DFT-PBEsol predicts that neutral V_C (site 1 of 9) in C9 Ge5 Si2 (Pm) (32-atom simulation cell) has a mean radial displacement of the defect's first coordination shell (positive outward) of 0.119 Å and a maximum change in position of a host atom of 1.623 Å.

DFT-r2SCAN predicts that neutral Pd_Cu (next to 4 Cu and 8 Pt) in Cu3 Pd1 Pt2 (P4/mmm) (54-atom simulation cell) has a mean radial displacement of the defect's first coordination shell (positive outward) of 0.033 Å and a maximum change in position of a host atom of 0.059 Å.